DFT results

Calculations on sulfur on the oxygen site in Cs2MoOBr5 (I4mm, No. 107) (1 in 4) with LDA (remark: doubtful: it includes the strain energy of another functional's geometry) yield a ΔE_sub of 2.2 eV.
Calculations on rubidium on the barium site in BaCd2 (Imma, No. 74) (1 in 8) with PET-OMat-S (machine-learned potential) yield a ΔE_sub of 0.9 eV.
Calculations on Al substituting for Si (site 4 of 9) in Ge5Si9C2 (Pm) (1 in 18) with LDA (remark: doubtful: it includes the strain energy of another functional's geometry) yield a ΔE_sub of 0.8 eV.
Calculations on K substituting for Ba in Ba3Mg4Zn4 (I-42m) (1 in 9) with mBEEF (remark: doubtful: it includes the strain energy of another functional's geometry) yield a ΔE_sub of 0.9 eV.
With r²SCAN, we obtain for strontium on the calcium site in rock salt CaO (Fm-3m, No. 225) (1 in 27) a ΔE_sub of 0.8 eV.
Calculations on H substituting for O (6-fold site) in BaNb4O6 (P4/mmm) (1 in 24) with SevenNet-l3i5 (machine-learned potential) yield a ΔE_sub of 4.4 eV.
Calculations on W substituting for Mn in τ-MnAl (P4/mmm) (1 in 16) with MACE-MPA-0 (machine-learned potential) (remark: doubtful: it relaxed to a cell whose proportions differ from the given one's by over 8%) yield a ΔE_sub of 1.1 eV.
Calculations on boron on the carbon site in Si5C (P-4m2, No. 115) (1 in 8) with PBEsol (remark: doubtful) yield a ΔE_sub of -0.5 eV.
Calculations on cadmium on the zinc site in La4Pt3Zn (Pmm2, No. 25) (1 in 4) with r²SCAN yield a ΔE_sub of 0.2 eV.
With r²SCAN, we obtain for Cu substituting for Sn in PbSnS2 (R-3m) (1 in 8) a ΔE_sub of 0.7 eV.
Calculations on zirconium on the hafnium site (site 2 of 2) in SrHf3As4 (P63/mmc, No. 194) (1 in 18) with r²SCAN yield a ΔE_sub of -0.3 eV.
With SevenNet-0 (machine-learned potential), we obtain for Ag substituting for Pd in Mg5PdZn2 (Fmmm) (1 in 8) (remark: doubtful) a ΔE_sub of 1.1 eV.